Calculated properties

We ran HSE06 on SrPdF6 [Fm-3m] (+1% biaxial strain in the (001) plane) (remark: without LO-TO splitting) and found that its highest optical phonon frequency at Γ is 625 cm-1.
When ordered MoAs0.5P0.5 [Pmc21] is calculated with PET-OMAD-S (machine-learned potential) (remark: without LO-TO splitting), the highest optical phonon frequency at Γ is 379 cm-1.
We ran r2SCAN on BaPbF2Br2 [P4mm] (remark: without LO-TO splitting) and found that its highest optical phonon frequency at Γ is 268 cm-1.
When AgIn3Sb2Te2 [P-4m2] (+3% biaxial strain in the (001) plane, other dimensions held) is calculated with PBEsol (remark: without LO-TO splitting), the highest optical phonon frequency at Γ is 164 cm-1.
We ran SevenNet-l3i5+D3(BJ) (machine-learned potential) on LuZn3InO6 [R3m] (remark: without LO-TO splitting) and found that its highest optical phonon frequency at Γ is 689 cm-1.
We ran MACE-MPA-0 (machine-learned potential) on ZnCrF6 [R-3] (-2.4% uniaxial strain along [0001]) (remark: without LO-TO splitting) and found that its highest optical phonon frequency at Γ is 573 cm-1.
When TiGe2 (titanium digermanide) [P6222] is calculated with r2SCAN (remark: without LO-TO splitting), the highest optical phonon frequency at Γ is 276 cm-1.
We ran r2SCAN on Gd2La2ON3 [Pm] (remark: without LO-TO splitting) and found that its highest optical phonon frequency at Γ is 485 cm-1.
When kesterite AZTS (at 4 GPa) is calculated with r2SCAN (remark: without LO-TO splitting), the highest optical phonon frequency at Γ is 365 cm-1.
When ordered Mg0.5Hg0.5Se0.75Te0.25 [P3m1] (+2% biaxial strain in the (0001) plane) is calculated with PBEsol (remark: without LO-TO splitting), the highest optical phonon frequency at Γ is 293 cm-1.
We ran PBEsol on HgPbSn2S3Se [Pm] (remark: without LO-TO splitting) and found that its highest optical phonon frequency at Γ is 242 cm-1.
When LiScNiSi [F-43m] (-1.2% biaxial strain in the (001) plane) is calculated with PBEsol (remark: without LO-TO splitting), the highest optical phonon frequency at Γ is 473 cm-1.
We ran rVV10 on Hf2SnPtTe8 [P3m1] (remark: without LO-TO splitting) and found that its highest optical phonon frequency at Γ is 170 cm-1.
When TiWSi [P4/nmm] is calculated with PET-OMat-S (machine-learned potential) (remark: without LO-TO splitting), the highest optical phonon frequency at Γ is 378 cm-1.
When Ba2CaAu [Amm2] is calculated with MACE-MPA-0 (machine-learned potential) (remark: doubtful: it relaxed to a cell whose proportions differ from the given one's by over 8%; without LO-TO splitting), the highest optical phonon frequency at Γ is 141 cm-1.
When CaNi3Al2 [P6/mmm] is calculated with r2SCAN (remark: without LO-TO splitting), the highest optical phonon frequency at Γ is 390 cm-1.
When Mg2Y3Zn [P-3m1] is calculated with PBEsol (remark: without LO-TO splitting), the highest optical phonon frequency at Γ is 241 cm-1.
We ran r²SCAN+D3(BJ) on double perovskite LiLa2NbO6 (+1% biaxial strain in the (001) plane) (remark: without LO-TO splitting) and found that its highest optical phonon frequency at Γ is 719 cm-1.
We ran PBEsol on CuAgHgSnSe2Te2 [C2] (+1.6% biaxial strain in the (010) plane) (remark: without LO-TO splitting) and found that its highest optical phonon frequency at Γ is 197 cm-1.
We ran PET-OMAD-S (machine-learned potential) on gamma-TiCu [P4/nmm] (+2.4% biaxial strain in the (100) plane) (remark: without LO-TO splitting) and found that its highest optical phonon frequency at Γ is 294 cm-1.
We ran PBEsol on Ga5Al2P3Sb4 [R3m] (+3% biaxial strain in the (0001) plane) (remark: doubtful: differences from other cells or methods may come from unequal k-meshes, smearings or other settings; without LO-TO splitting) and found that its highest optical phonon frequency at Γ is 420 cm-1.
When SrRuRhSi2 [I-4m2] is calculated with PBEsol (remark: without LO-TO splitting), the highest optical phonon frequency at Γ is 381 cm-1.
When Ba2SrAl2As4 [C2/m] is calculated with PBEsol (remark: without LO-TO splitting), the highest optical phonon frequency at Γ is 363 cm-1.
We ran HSE06 on CaMgZn2Cd [I-4m2] (remark: without LO-TO splitting) and found that its highest optical phonon frequency at Γ is 218 cm-1.